time-dependent r2SCAN run on MgLi2GeS4 (Pmn21) finished: main EELS peak energy (TDDFT) = 17.8 eV
time-dependent LDA run on Os5Re4Zr3 (P3m1) finished: main EELS peak energy (TDDFT) = 24.5 eV